Simulation summary

Fe2 Pd8 Pt1 (No. 12); MACE-MPA-0 (machine-learned potential); bulk modulus K: 171 GPa
CsSiS3 (P-1); DFT-PBEsol; crystal density: 3.119 g/cm^3; average nearest-neighbor distance: 2.410 Å; a: 6.170 Å; unit-cell edge length b: 6.974 Å; c: 7.654 Å; avg. NN distance at the Si site (5 neighbors): 2.237 Å
Pb3 Se3 Sn1 Te1 (No. 38); DFT-r2SCAN (remark: doubtful); average nearest-neighbor distance: 3.067 Å
As4 Te3 (No. 166), (0001) biaxial strain, ε = -1.2%; DFT (LDA); theoretical bandgap energy: 0.00 eV
Au7 Mn5 (No. 12); DFT-PBEsol; mean density of states in a window of roughly ±0.4 eV centred on E_F: 0.614 states/eV per atom; spin polarization near the Fermi level: -50.40 %; maximum spin magnetic moment on a single atom: 3.816 μB
Se4 Sn1 Zn2 (No. 82); MACE-MPA-0 (machine-learned potential); lowest q = 0 optical phonon frequency ν_opt (minus sign if imaginary): 65.01 cm⁻¹
Al1 Co1 Ni5 (No. 107); DFT-r2SCAN; magnetic moment per atom: 0.65 μB/atom
Cu8 Ni2 Rh1 Ru1 (No. 139); DFT-PBEsol; bulk modulus K: 196 GPa